Task: estimate the RPBE result for a supported Sb_6 cluster on W(110) with a half-monolayer (2×1) adlayer of O in 3-fold hollows (lowest-energy isomer identified, without surface reaction) (remark: the same calculation in r2SCAN+rVV10 missed its lab check; a larger cell may hold a lower, longer shape; the flat form isn't level).
Answer: fragmentation energy into adsorbed clusters of 4 and 2 atoms -0.27 eV